First-principles data

When orthorhombic ordered BeHg₀.₅Zn₀.₅Te₂ (Pmm2, orthorhombic) is calculated with HSE06 (remark: without LO-TO splitting), the highest-frequency Γ mode without LO–TO splitting is 458 1/cm.
When B2 FeV ((001) biaxial strain, ε = -1%) is calculated with r²SCAN (remark: doubtful; without LO-TO splitting), the highest-frequency Γ mode without LO–TO splitting is 204 1/cm.
When tetragonal La₂AsO₂ (I4/mmm, tetragonal) (same cell size and shape as Y₂AsO₂) is calculated with r²SCAN (remark: without LO-TO splitting), the highest-frequency Γ mode without LO–TO splitting is 535 1/cm.
When trigonal BaSrSeSO₈ (P3m1, trigonal) ((101̄0) biaxial strain, ε = +0.5%) is calculated with r²SCAN (remark: without LO-TO splitting), the highest-frequency Γ mode without LO–TO splitting is 1159 1/cm.
When monoclinic Ir₂Rh₂Cu (Cm, monoclinic) is calculated with PET-OMAD-S (machine-learned potential) (remark: without LO-TO splitting), the highest-frequency Γ mode without LO–TO splitting is 224 1/cm.
We ran MACE-MPA-0 (machine-learned potential) on rhombohedral Na₂LiRhCl₆ (R3, rhombohedral) (remark: without LO-TO splitting) and found that its highest-frequency Γ mode without LO–TO splitting is 295 1/cm.
We ran PBEsol on SrCaO2 (R-3m) (remark: without LO-TO splitting) and found that its highest-frequency Γ mode without LO–TO splitting is 447 1/cm.
We ran PBEsol on rhombohedral Na₃AuC₄N₄ (R3c, rhombohedral) (remark: without LO-TO splitting) and found that its highest-frequency Γ mode without LO–TO splitting is 2106 1/cm.